formula; space group; system; method; γ_surf [J m-2]
rhombohedral LuScSbBi (11-20); No. 160; 4.3 Å thin film; GGA-PBE; 0.78